Calculated properties

orthorhombic Ga$_4$NAs$_3$ (Amm2), neutral arsenic vacancy (site 2 of 2), 32-atom supercell, elemental reference states by LDA (remark: doubtful: it includes the strain energy of another functional's geometry) -> formation energy E$_f$ 1.74 eV
tetragonal NaMg$_2$AlS$_4$ (I$\bar{4}$2m), neutral magnesium-on-aluminum antisite, 64-atom supercell, elemental reference states by PBEsol+D3(BJ) (remark: doubtful: it includes the strain energy of another functional's geometry) -> formation energy E$_f$ 1.86 eV
monoclinic KMgAuSe$_2$ (P2/c), neutral magnesium self-interstitial, 30-atom supercell, elemental reference states by HSE06 (remark: doubtful: it includes the strain energy of another functional's geometry) -> formation energy E$_f$ 0.57 eV
cubic WMnFe$_4$ (F$\bar{4}$3m), neutral iron vacancy, 24-atom supercell, elemental reference states by PBEsol -> formation energy E$_f$ 1.72 eV
TiPdZn2 (F-43m), neutral Pd-on-Zn antisite (next to 4 Pd and 4 Zn), 32-atom cell, from the pure elements by MS-B86bl (remark: doubtful: it includes the strain energy of another functional's geometry) -> formation energy E$_f$ 0.01 eV
trigonal Ti$_2$Mn$_4$Al$_3$ (P$\bar{3}$m1), neutral titanium vacancy, 36-atom supercell, elemental reference states by PBEsol -> formation energy E$_f$ 3.42 eV
tetragonal CsCuF$_3$ (I4/mcm), neutral hydrogen interstitial, 30-atom supercell, elemental reference states by HSE06 (remark: doubtful: it includes the strain energy of another functional's geometry) -> formation energy E$_f$ -0.35 eV
monoclinic PbTiO$_3$ (P2$_1$/m), neutral oxygen vacancy (1-fold site), 30-atom supercell, elemental reference states by r2SCAN -> formation energy E$_f$ 5.02 eV
tetragonal Ba$_2$Ag$_3$ZnAl$_4$ (P$\bar{4}$m2), neutral barium self-interstitial, 30-atom supercell, elemental reference states by BEEF-vdW (remark: doubtful: it includes the strain energy of another functional's geometry) -> formation energy E$_f$ 2.67 eV
monoclinic BeZnTe$_2$ (Cm), neutral zinc vacancy (site 1 of 2), 32-atom supercell, elemental reference states by HSE06 (remark: doubtful: it includes the strain energy of another functional's geometry) -> formation energy E$_f$ 3.20 eV
hexagonal Zr$_5$Pb$_3$As (P6$_3$/mcm), neutral lead vacancy, 36-atom supercell, elemental reference states by LDA (remark: doubtful: it includes the strain energy of another functional's geometry) -> formation energy E$_f$ 4.00 eV
IrCu2Al3 (P4/mmm), neutral Ir-on-Cu antisite, 24-atom cell, from the pure elements by r2SCAN -> formation energy E$_f$ -1.99 eV